Q: What does RPBE give for a substitutional W impurity at the Sc site in Al3Sc in Pm-3m (remark: not checked against measurements)?
A: The formation energy relative to that of W's most stable site (extreme Al-rich limit, where a native defect costs no energy) is 0.00 eV, the formation energy relative to that of W's most stable site (extreme Sc-rich limit, where a native defect costs no energy) is 1.75 eV and the formation energy relative to that of W's most stable site (chemical potentials midway between their two extremes) is 0.26 eV.

Q: What does GGA-PBEsol give for W on Al's site in Mo3Al in Pm-3n (remark: not checked against measurements)?
A: The formation energy relative to that of W's most stable site (extreme Mo-rich limit, where a native defect costs no energy) is 0.00 eV, the formation energy relative to that of W's most stable site (extreme Al-rich limit, where a native defect costs no energy) is 2.40 eV and the formation energy relative to that of W's most stable site (chemical potentials midway between their two extremes) is 1.04 eV.

Q: What does GGA-PBEsol give for W on Ni's site in NiSi in Pnma (remark: not checked against measurements)?
A: The formation energy relative to that of W's most stable site (extreme Ni-rich limit, where a native defect costs no energy) is 0.11 eV, the formation energy relative to that of W's most stable site (extreme Si-rich limit, where a native defect costs no energy) is 0.00 eV and the formation energy relative to that of W's most stable site (chemical potentials midway between their two extremes) is 0.00 eV.

Q: What does RPBE give for a substitutional W impurity at the Al site in Al3Zr in I4/mmm (Al 4d site, D0_23 structure) (remark: not checked against measurements)?
A: The formation energy relative to that of W's most stable site (extreme Al-rich limit, where a native defect costs no energy) is 2.23 eV, the formation energy relative to that of W's most stable site (extreme Zr-rich limit, where a native defect costs no energy) is 0.06 eV and the formation energy relative to that of W's most stable site (chemical potentials midway between their two extremes) is 0.60 eV.

Q: What does r2SCAN meta-GGA give for W on Ta's site in TaSi2 in P6222 (remark: not checked against measurements)?
A: The formation energy relative to that of W's most stable site (extreme Ta-rich limit, where a native defect costs no energy) is 0.10 eV, the formation energy relative to that of W's most stable site (extreme Si-rich limit, where a native defect costs no energy) is 0.00 eV and the formation energy relative to that of W's most stable site (chemical potentials midway between their two extremes) is 0.00 eV.

Q: What does r2SCAN meta-GGA give for a substitutional W impurity at the Rh site in RhSi in Pnma (remark: not checked against measurements)?
A: The formation energy relative to that of W's most stable site (extreme Rh-rich limit, where a native defect costs no energy) is 2.39 eV, the formation energy relative to that of W's most stable site (extreme Si-rich limit, where a native defect costs no energy) is 0.00 eV and the formation energy relative to that of W's most stable site (chemical potentials midway between their two extremes) is 0.00 eV.

Task: estimate the r2SCAN meta-GGA result for an interstitial W atom in Ni2Al3 in P-3m1 (remark: not checked against measurements).
Answer: formation energy relative to that of W's most stable site (extreme Ni-rich limit, where a native defect costs no energy) 0.00 eV, formation energy relative to that of W's most stable site (extreme Al-rich limit, where a native defect costs no energy) 0.00 eV and formation energy relative to that of W's most stable site (chemical potentials midway between their two extremes) 0.00 eV

Q: What does r2SCAN meta-GGA give for a substitutional W impurity at the Al site in RuAl in Pm-3m (remark: not checked against measurements)?
A: The formation energy relative to that of W's most stable site (extreme Ru-rich limit, where a native defect costs no energy) is 0.00 eV, the formation energy relative to that of W's most stable site (extreme Al-rich limit, where a native defect costs no energy) is 0.00 eV and the formation energy relative to that of W's most stable site (chemical potentials midway between their two extremes) is 0.00 eV.